Calculated properties

At the r2SCAN meta-GGA level, orthorhombic Mn11Si8 (space group Pnma, No. 62) shows a mass density of 5.80 g/cm^3, a decomposition energy ΔEd (compound minus competing phases) of 26 meV/atom, a cohesive energy of 4.17 eV atom⁻¹ and a DOS at the Fermi level of 0.40 per eV per atom.
In the lab, GaN (P63mc) shows a density of 6.15 g/cm³ (298 K). According to r2SCAN meta-GGA, GaN has a mass density of 6.12 g/cm^3 and a decomposition energy ΔEd (compound minus competing phases) of -623 meV/atom.
At the r²SCAN+rVV10 level, Ca3CdSe4 (space group P-43m) shows a mass density of 3.43 g/cm^3, a decomposition energy ΔEd (compound minus competing phases) of 285 meV/atom and a cohesive energy of 4.00 eV atom⁻¹.
At the r2SCAN meta-GGA level, tetragonal SrPt4Si4 (space group I422, No. 97) shows a mass density of 9.97 g/cm^3, a decomposition energy ΔEd (compound minus competing phases) of -10 meV/atom, a cohesive energy of 5.67 eV atom⁻¹ and a DOS at the Fermi level of 0.14 per eV per atom.
At the r2SCAN meta-GGA level, hexagonal Zr3C2Bi (space group P63/mmc, No. 194) shows a mass density of 8.33 g/cm^3, a decomposition energy ΔEd (compound minus competing phases) of -11 meV/atom, a cohesive energy of 6.62 eV atom⁻¹ and a DOS at the Fermi level of 0.32 per eV per atom.
At the r²SCAN+rVV10 level, Tb2In3Sn3 (space group Pmmm) shows a mass density of 8.53 g/cm^3, a decomposition energy ΔEd (compound minus competing phases) of 18 meV/atom and a DOS at the Fermi level of 0.41 per eV per atom.
When CaMgSiO4 (Pnma) is measured, the density is 3.046 g/cm³ (monticellite, 298 K). According to r2SCAN meta-GGA, monticellite (CaMgSiO4) has a mass density of 3.06 g/cm^3, a decomposition energy ΔEd (compound minus competing phases) of -14 meV/atom and a cohesive energy of 6.05 eV atom⁻¹.
According to r²SCAN+rVV10, orthorhombic Nd3BiTe2 (space group Cmmm, No. 65) has a mass density of 7.66 g/cm^3, a decomposition energy ΔEd (compound minus competing phases) of 0 meV/atom and a DOS at the Fermi level of 0.49 per eV per atom.
At the r2SCAN meta-GGA level, tetragonal HfTaTe (space group P4/nmm, No. 129) shows a mass density of 11.43 g/cm^3, a decomposition energy ΔEd (compound minus competing phases) of 31 meV/atom, a cohesive energy of 6.04 eV atom⁻¹ and a DOS at the Fermi level of 0.56 per eV per atom.
At the r²SCANh level, triclinic NaLi16Tl15Zn16S32 (space group P1, No. 1) shows a mass density of 5.25 g/cm^3 and a decomposition energy ΔEd (compound minus competing phases) of 40 meV/atom.
According to r²SCAN+rVV10, VSe2 (space group P63/mmc) (no spin) has a mass density of 5.85 g/cm^3, a cohesive energy of 4.24 eV atom⁻¹ and a DOS at the Fermi level of 0.942 per eV per atom.
At the r2SCAN meta-GGA level, tetragonal ordered MgSn0.5Si0.5N2 (space group I-42m, No. 121) shows a mass density of 4.33 g/cm^3, a decomposition energy ΔEd (compound minus competing phases) of 74 meV/atom and a cohesive energy of 4.67 eV atom⁻¹.
At the r²SCAN+rVV10 level, monoclinic Sr2Cu2ZrSe5 (space group C2/m, No. 12) shows a mass density of 5.69 g/cm^3, a decomposition energy ΔEd (compound minus competing phases) of -2 meV/atom and a cohesive energy of 4.65 eV atom⁻¹.
According to r²SCAN+U, monoclinic BaCaFeF7 (space group P21/c, No. 14) has a mass density of 4.26 g/cm^3 and a decomposition energy ΔEd (compound minus competing phases) of 27 meV/atom.
According to r²SCAN+rVV10, orthorhombic AgMgGaTe3 (space group C2221, No. 20) has a mass density of 5.18 g/cm^3, a decomposition energy ΔEd (compound minus competing phases) of 14 meV/atom and a cohesive energy of 3.10 eV atom⁻¹.
According to r2SCAN meta-GGA, orthorhombic SrRh2B2 (space group Fddd, No. 70) has a mass density of 6.94 g/cm^3, a decomposition energy ΔEd (compound minus competing phases) of -38 meV/atom, a cohesive energy of 5.66 eV atom⁻¹ and a DOS at the Fermi level of 0.18 per eV per atom.
Experiment gives PbSO4 (Pnma) a density of 6.2 g/cm³ (298 K) and a cohesive energy of 2390.4 kJ/mol (298.15 K, atomisation enthalpy at 298 K). According to r2SCAN meta-GGA, anglesite (PbSO4) (space group Pnma, No. 62) has a mass density of 6.30 g/cm^3, a decomposition energy ΔEd (compound minus competing phases) of -112 meV/atom and a cohesive energy of 4.44 eV atom⁻¹.
According to r²SCAN+rVV10, cubic Ba3Bi4O12 (space group Im-3m, No. 229) has a mass density of 7.71 g/cm^3, a decomposition energy ΔEd (compound minus competing phases) of 21 meV/atom, a cohesive energy of 4.50 eV atom⁻¹ and a DOS at the Fermi level of 0.08 per eV per atom.
According to HSEsol, monoclinic Ca7ZnSc16Se32 (space group C2/m, No. 12) has a mass density of 4.37 g/cm^3 and a decomposition energy ΔEd (compound minus competing phases) of 30 meV/atom.
At the r2SCAN meta-GGA level, cubic Zr32C31S (space group Pm-3m, No. 221) (spin-restricted) shows a mass density of 6.52 g/cm^3, a cohesive energy of 7.60 eV atom⁻¹ and a DOS at the Fermi level of 0.147 per eV per atom.
At the r2SCAN meta-GGA level, triclinic LaTi7Ta8C16 (space group P-1, No. 2) shows a mass density of 9.78 g/cm^3, a decomposition energy ΔEd (compound minus competing phases) of 142 meV/atom, a cohesive energy of 7.66 eV atom⁻¹ and a DOS at the Fermi level of 0.30 per eV per atom.
According to r2SCAN meta-GGA, orthorhombic Cs2Pd3Se4 (space group Fmmm, No. 69) has a mass density of 5.62 g/cm^3, a decomposition energy ΔEd (compound minus competing phases) of -84 meV/atom and a cohesive energy of 3.51 eV atom⁻¹.
According to r2SCAN meta-GGA, NbAg8Ge7Si8P24 (space group Cm) has a mass density of 4.16 g/cm^3, a decomposition energy ΔEd (compound minus competing phases) of 64 meV/atom, a cohesive energy of 3.73 eV atom⁻¹ and a DOS at the Fermi level of 0.10 per eV per atom.
At the r2SCAN meta-GGA level, Zr5ZnPb3 (space group P63/mcm) shows a mass density of 9.57 g/cm^3, a decomposition energy ΔEd (compound minus competing phases) of -62 meV/atom, a cohesive energy of 4.70 eV atom⁻¹ and a DOS at the Fermi level of 0.62 per eV per atom.
According to r²SCAN+rVV10, monoclinic Sn2AsTe4 (space group C2/m, No. 12) has a mass density of 6.28 g/cm^3, a decomposition energy ΔEd (compound minus competing phases) of 70 meV/atom, a cohesive energy of 2.96 eV atom⁻¹ and a DOS at the Fermi level of 0.34 per eV per atom.
According to r²SCAN+rVV10, tetragonal Pd2Au3In3 (space group P4/mmm, No. 123) has a mass density of 13.46 g/cm^3, a decomposition energy ΔEd (compound minus competing phases) of 46 meV/atom, a cohesive energy of 3.87 eV atom⁻¹ and a DOS at the Fermi level of 0.29 per eV per atom.
Experiment gives ZnV2O6 (C2) a density of 4.38 g/cm³ (single crystal, X-ray density). According to r²SCAN+U, brannerite-type ZnV2O6 has a mass density of 4.37 g/cm^3 and a decomposition energy ΔEd (compound minus competing phases) of 5 meV/atom.
At the r2SCAN meta-GGA level, cubic ordered MgSe0.875S0.125 (space group F-43m, No. 216) shows a mass density of 3.13 g/cm^3, a decomposition energy ΔEd (compound minus competing phases) of 12 meV/atom and a cohesive energy of 3.63 eV atom⁻¹.
At the r²SCAN+rVV10 level, KAuO (space group I4/mmm) shows a mass density of 6.63 g/cm^3, a decomposition energy ΔEd (compound minus competing phases) of -19 meV/atom and a cohesive energy of 3.47 eV atom⁻¹.
According to r²SCAN+rVV10, tetragonal Sm16YbZn7Sb32 (space group I-42m, No. 121) has a mass density of 7.53 g/cm^3, a decomposition energy ΔEd (compound minus competing phases) of 45 meV/atom and a DOS at the Fermi level of 0.42 per eV per atom.
At the r²SCAN+rVV10 level, trigonal MnZrI6 (space group P-31c, No. 163) shows a mass density of 5.03 g/cm^3, a decomposition energy ΔEd (compound minus competing phases) of -5 meV/atom and a cohesive energy of 3.24 eV atom⁻¹.
In the lab, CsTbCdTe3 (Cmcm) shows a density of 5.883 g/cm³ (orthorhombic, calculated from X-ray cell). According to r²SCAN+rVV10, orthorhombic CsTbCdTe3 (space group Cmcm, No. 63) has a mass density of 5.89 g/cm^3 and a decomposition energy ΔEd (compound minus competing phases) of -22 meV/atom.